First-principles data

[r²SCAN] VBiCa2O6 (Cmc2_1), (0 1 0) surface plane: E_surf = 0.61 J/m2
[r²SCAN] CaCu2O2 (I41/amd), (100) surface: E_surf = 0.76 J/m2